Simulation summary

| compound | method | theoretical smallest valence-to-conduction band separation at the same k-point [eV] | measured |
|---|---|---|---|
| elemental silicon | HSE | 3.31 | smallest direct gap = 3.4 eV (298 K, at Γ) |